Simulation summary

At the LAK on r2SCAN geometries level, ZnO (P63mc) at a doping level of 1.2×10²¹ cm⁻³ (2.78% substitution of Zn by B) (periodic charge-neutral doping, pristine r2SCAN lattice constants, SOC not included) (remark: not checked against measurements) shows a valence-band shift ΔEv relative to the undoped crystal, aligned at the host cores of -0.042 eV, a Bloch character retained by the valence band edge of 85 %, a B contribution to the valence band maximum of 0.0 %, a CBM shift upon doping, with host-core alignment of -0.092 eV, a remaining spectral weight at the bottom of the conduction band of 97 % and a B contribution to the conduction band minimum of 0.8 %.
At the transition-state theory on rev-vdW-DF2//r2SCAN+rVV10 level, the reaction O-H* + Ru(dmpd)2 → O-Ru(dmpd)* + Hdmpd (Ru(dmpd)2 = bis(2,4-dimethylpentadienyl)ruthenium) on β-Si3N4(0001) with 6.0 OH and 6.0 NH per nm² (1.50 nm² cell, gas at 10 Pa) (remark: this method missed its lab check on sticking probabilities; a lower path may exist; the saddle may be that of another motion; the slab has a lower form) shows a log10 of the site-normalised net rate (s⁻¹) at 150 °C, parallel reactions not considered of -5.5, a log10 of the site-normalised net rate (s⁻¹) at 250 °C, parallel reactions not considered of -4.1, a log10 of the site-normalised net rate (s⁻¹) at 350 °C, parallel reactions not considered of -3.5 and a log10 of the site-normalised net rate (s⁻¹) at 450 °C, parallel reactions not considered of -3.1.
According to r²SCAN, wurtzite GaN with Ca on 8.33% of the cation sites and Si on 8.33% of the cation sites (stress-free, one quasi-random Ga40Ca4Si4N48 cell, single domain) (remark: not checked against measurements) has a C11 of 317 GPa, a C12 of 123 GPa, a C13 of 102 GPa, a C33 of 339 GPa and a C44 of 84 GPa.
At the CCSD(T)//ωB97X-D3(BJ) level, the gas-phase dissociative ionization e⁻ + SbMe2(iPr) → SbMe(iPr)⁺ + CH3 + 2 e⁻ (remark: not checked against measurements) shows a thermochemical threshold at 0 K of 9.79 eV.
According to LAK, GaLi₂ in Cmcm, no. 63 (r²SCAN meta-GGA geometry, axes labelled b, a, c from longest to shortest) has a Sharvin conductance per unit area through the (001) plane of 0.568 ×10¹⁵ S/m², a Sharvin conductance per unit area through the (100) plane of 0.467 ×10¹⁵ S/m², a Sharvin conductance per unit area through the (010) plane of 0.362 ×10¹⁵ S/m², a Sharvin conductance per unit area through the (110) plane of 0.461 ×10¹⁵ S/m², a Sharvin conductance per unit area through the (101) plane of 0.508 ×10¹⁵ S/m² and a Sharvin conductance per unit area through the (011) plane of 0.575 ×10¹⁵ S/m².
At the r2SCAN+rVV10 level, single W atom on free-standing pristine h-BN monolayer (at the highest point of the minimum-energy path through the sheet) shows an E_def(sheet) of 12.26 eV.
According to ωB97X-D3(BJ), gaseous Ru(MeCp)H (name: hydrido(methylcyclopentadienyl)ruthenium) has a Ru Hirshfeld charge of 0.28 e, a Hirshfeld charge on the MeCp ligand of -0.08 e and a charge from Hirshfeld population analysis on the lone H bound to the central Ru of -0.20 e.
According to r2SCAN ΔSCF, an O atom (of a hydroxyl; neighbours Zn at 2.12 Å (which has 4 O), In at 2.20 Å (5 O), In at 2.27 Å (4 O); H at 0.985 Å; 0.99 Å from the defect) at interstitial H (charge -1; as a hydroxyl; nearest metals In at 2.5 Å, Zn at 2.7 Å, In at 2.7 Å, In at 2.8 Å and Zn at 3.1 Å) in amorphous mixed oxide of indium, gallium and zinc in the atomic proportions 3:1:1 (remark: a learned potential made the glass; it may ionize in a larger cell; metals trap two of the electrons, and in HSE06 such forms are almost never as stable as charge +1; without the cell's charged background, about 0.2 eV higher per unit of positive charge) has a core-electron binding energy shift ΔCEBE of O 1s from the O mean in the defect-free film of 1.32 eV.
At the PBE0-D3(BJ) on r2SCAN+rVV10 geometries level, one CO2 molecule in Si₄₂C₁₀O₆₄ model of amorphous silicon oxycarbide containing 9 at.% carbon and no hydrogen (at one cell's limiting aperture, a ring window of 7 Si and 7 O atoms, centered 2.27 Å from the closest atom of the undeformed glass, nearest contact C–O 2.43 Å) (remark: not checked against measurements; the glass is a bond-switching model; for the intact gas, which may also react with the glass) shows a permeation barrier (highest point on the lowest-barrier path through the glass, relative to the free gas) of 0.79 eV and an activation energy for diffusion, from the most stable site to the top of the easiest path through the glass of 1.28 eV.
At the harmonic transition-state theory on rev-vdW-DF2 level, the reaction Ta(N(CH3)2)3(NH2)* → Ta(HN(CH3)2)(N(CH3)2)2(NH)* on N-terminated ε-TaN(10-11) (remark: this method missed its lab check on barriers) shows a log10 of the forward rate constant in s⁻¹ at 200 °C of -4.2, a log10 of the forward rate constant in s⁻¹ at 300 °C of -1.0, a log10 of the forward rate constant in s⁻¹ at 400 °C of 1.3 and a lg(k_rev/s⁻¹) at 300 °C of -3.9.
At the ωB97M-V//ωB97X-D3(BJ) level, the gas-phase dissociation SiF2Cl⁻ → SiFCl + F⁻ (remark: not checked against measurements) shows a reaction energy for dissociation at 0 K of 3.82 eV.
According to r²SCAN, Cl substituting for Ti at the coincidence interface of C54 TiSi2(001) with Ru(0001) (solute areal density 1/(0.79 nm²), lattice-matched with 1:3 surface cells at a relative rotation of 29.9°, Ru lattice strained 2% and 1.4%, lattice parameters ordered a < b < c) (remark: not checked against measurements; an idealized interface, with no sites tried inside the Ru; the conductor would break within itself first) has a free-surface segregation energy from a substitutional site in bulk TiSi2 (negative if bound) (solute on the Ru fracture surface) of -6.50 eV.
At the BEEF-vdW on rescaled rev-vdW-DF2 geometries level, one Ni atom filling a monovacancy 2.1 Å beneath the Cu(111) surface (remark: the same calculation in rev-vdW-DF2 missed its lab check on pure metals) shows a substitutional formation energy referenced to ferromagnetic solid Ni and to solid Cu of -0.01 eV and an impurity segregation energy, E(this site) − E(same site type 4.1 Å deep) of 0.05 eV.
At the optB88-vdW//rev-vdW-DF2 level, the reaction Al(C2H5)* → Al* + C2H5* on Al-terminated RuAl(100) (remark: this method puts whole depositions too far uphill) shows a ΔEr (each adsorbed species calculated separately) of -0.30 eV.
According to transition-state theory with Eckart tunneling on CCSD(T)//ωB97X-D3(BJ), the gas-phase formation of SiHCl(CH₃)₂ and CH₃SiH₂SiH₃ from SiCl(CH₃)₃ and Si₂H₆ via ligand exchange (remark: not checked against measurements) has a log₁₀[k∞(100 °C)/(cm³ molec⁻¹ s⁻¹)] of -55.5, a log₁₀[k∞(200 °C)/(cm³ molec⁻¹ s⁻¹)] of -46.9, a log₁₀[k∞(300 °C)/(cm³ molec⁻¹ s⁻¹)] of -41.3 and a log₁₀[k∞(400 °C)/(cm³ molec⁻¹ s⁻¹)] of -37.4.
At the r2SCAN+rVV10 level, a 4-layer stack of WSi2N4 in AbBcBbA BcCaCcB AbBcBbA BcCaCcB stacking (stacking listed bottom to top, anions in uppercase) shows a unit-cell parameter frozen at the single-layer value of 2.895 angstrom.
According to B3LYP-D4/C-PCM with no outer waters, aqueous [Cu(CH4N2O)(H2O)5]²⁺ (octahedral, doublet, ligand bound by 1 carbonyl O; ligand, in any protonation state: urea) has a bond length from Cu to the ligand's carbonyl O of 1.952 Å, a minimum Cu–O(H2O) bond distance of 2.023 angstrom and a max. copper–water bond length r(Cu–Ow) of 2.369 angstrom.
At the r2SCAN+rVV10 level, the reaction Si-O + NH3 → Si-NH2 + H-O of one molecule with one Si-O bond in amorphous SiO2 (at one 1.61 Å bond picked as typical, with the attacked Si bonded to 4 O, and the leaving O to 2 Si at an angle of 158° to the bond, at the transition state) (remark: a learned potential made the glass) shows a partial-Hessian imaginary frequency (remaining host atoms fixed) of 511 1/cm, a distance of the departing oxygen atom from the attacked silicon atom of 2.43 angstrom, a distance from the molecule-derived N to the attacked Si site of 1.82 angstrom, a distance of the transferred hydrogen atom from the molecule's nitrogen atom of 1.16 angstrom and a r(leaving O···transferred H) of 1.33 angstrom.
At the r²SCAN level, Mg replacing Zn in GaInO₄Zn in P2/m, no. 10 (ordered cation sublattice, most stable configuration taken separately for each charge state) (remark: not checked against measurements) shows an algebraically smallest eigenvalue of Pij, the elastic dipole tensor, in the 0 charge state (positive if the crystal expands) of -1.0 eV, an intermediate eigenvalue of the elastic dipole tensor in charge state 0 (positive for lattice expansion) of -0.3 eV and a maximum eigenvalue of the elastic dipole tensor Pij for q = 0 (positive = expansive) of 0.1 eV.
At the r2SCAN with HSE06 band edges level, Au replacing Ti in anatase O₂Ti (dopant-favourable growth limit, (Δμ_Au, Δμ_Ti) = (0, -7.8) eV with respect to the elements) (remark: not checked against measurements) shows a charge-state +1 formation energy (EF at the VB maximum) of 2.06 eV, a charge-state 0 formation energy (EF at the VB maximum) of 4.10 eV, a charge-state -1 formation energy (EF at the VB maximum) of 6.17 eV, a charge-state -2 formation energy (EF at the VB maximum) of 8.99 eV, a charge-state -3 formation energy (EF at the VB maximum) of 11.34 eV and a defect formation enthalpy with the Fermi energy at midgap of 3.87 eV.
According to dielectric-dependent range-separated hybrid r2SCAN, the P_S substitution with a neighbouring V_S on the far side of free-standing 1L 2H-WS₂ has a preferred charge state when the Fermi level lies at the middle of the band gap of -1 e, a highest stable charge state of 1 e and a stable charge state, min. of -1 e.
According to GGA-PBEsol, La-doped wurtzite Al₀.₇₅Sc₀.₂₅N with La on 8.33% of cation sites ((0001) film, εxx = εyy = 0%, single SQS cell (Al₃₂Sc₁₂La₄N₄₈)) (remark: not checked against measurements) has a cell parameter a of 3.297 angstrom and a cell parameter c of 5.075 angstrom.
According to r2SCAN + one-dimensional multiphonon theory with HSE06 coupling, a complex of substitutional Au and substitutional Al in Si-I (N↑ − N↓ equivalent to 2 μB at q = 0 and 1 μB at q = -1) (remark: the spin is unsure; a lower electronic state was found; from an extrapolated curve; other routes probably dominate; such values missed their lab check badly, and real capture can be far faster) has an electron capture cross section by direct multiphonon emission at 300 K for the defect in charge state 0 of 1.4e-21 cm² and a direct nonradiative multiphonon hole capture cross section at T = 300 K, initial charge state -1 of 1.9e-16 cm².
At the r²SCAN level, the 13 O atoms (those within 4 Å of the defect) at an O vacancy holding two H (charge 0; as two H on metals; the missing O was bonded to 2 Ga and 1 Zn; nearest metals Ga at 1.9 Å, Ga at 2.0 Å, Zn at 2.2 Å, Ga at 3.1 Å and Ga at 3.2 Å) in amorphous mixed oxide of indium, gallium and zinc in the atomic proportions 1:3:2 (remark: not checked against measurements; a learned potential made the glass) shows a mean O 1s ΔBE (initial state, same atoms, defective minus defect-free) of -0.14 eV.
According to r2SCAN+rVV10, the bcc Mo(110) / one sheet of 2H-MoS2 / bcc Mo(110) junction (listed from the bottom up, matched at 6:5:6 surface cells, strained by up to 1.5%, each crystal's close-packed rows turned from the last one's by 19° then 19°, taking the sheet's zigzag rows) (remark: an idealized interface) has an areal Bader charge density of the bottom Mo of 3.9 e/nm², a net Bader charge per area of the 2H-MoS2 of -7.8 e/nm² and a top Mo net Bader charge per unit interface area of 3.9 e/nm².
At the rev-vdW-DF2 level, the surface reaction CH₂CO_ads → CH₂C_ads + O_ads on single-crystal Mo(110) (remark: this method missed its lab check) shows an ETS − EIS, with the adsorbed reactant as initial state of 0.46 eV and a transition-state energy referenced to the vapour-phase reactant of -2.36 eV.
According to r2SCAN+rVV10 on rescaled PBEsol geometries, the B step (close-packed, with a triangular microfacet) on the (111) surface of Rh in Fm-3m (unreconstructed, one layer high) (remark: not checked against measurements; run without spin, though a magnetic state lies lower; not resolved from the numerical error) has a step interaction parameter A (E_int/L = A/w² for step length L and terrace width w) of 193 meV Å.
At the binary-encounter-Bethe (BEB) theory on Hartree-Fock orbitals with an ωB97M-V threshold level, gaseous InCl2(OPh) (name: dichloro(phenoxo)indium) (remark: not checked against measurements) shows a maximum total electron-impact ionization cross section of 22.6 Å² and an electron kinetic energy at the ionisation cross-section peak (E_peak) of 78 eV.
At the HSE06 on r2SCAN+rVV10 geometries level, ZrO₂ (polar orthorhombic Pca2₁) doped with Al on 6.25% of the cation sublattice and charge-balanced by vacancies on 1.56% of O sites ((111) film under +2% biaxial strain, one quasirandom Zr₃₀Al₂O₆₃ supercell, lowest of the unconstrained polarization-reversal paths found, 32 f.u. reversed) (remark: not checked against measurements; the polar phase is strongly distorted) shows an energy barrier for polarization reversal of 67.0 meV per formula unit.
According to B2GP-PLYP-D3(BJ)//ωB97X-D3(BJ), electron-impact cracking of ScO(OH) gas to Sc(OH)⁺ + O + 2e⁻ (remark: not checked against measurements) has a thermochemical threshold at 0 K of 13.00 eV.
According to r2SCAN with spin–orbit coupling + Boltzmann transport with a constant mean free path, NiAs-type NbS in P63/mmc (r2SCAN structure) (remark: the same calculation in r2SCAN missed its lab check; the lattice has imaginary phonons at 295 K in one or more functionals) has a weak-field ordinary Hall coefficient at 295 K with the magnetic field along the a axis of -1.96 ×10⁻¹⁰ m³/C, a low-field ordinary Hall coefficient RH at 295 K for B ∥ c of -0.372 ×10⁻¹⁰ m³/C and a directional mean of the ordinary Hall coefficient for ωcτ ≪ 1 at 295 K (RH < 0 for electrons) of -1.43 ×10⁻¹⁰ m³/C.
According to ωB97M(2)//PBE0-D3(BJ), the gas-phase reaction [Ti(OiPr)4]2 → 2 Ti(OiPr)4 (remark: not checked against measurements) has a ΔH_diss at 298 K of 99.6 kJ/mol.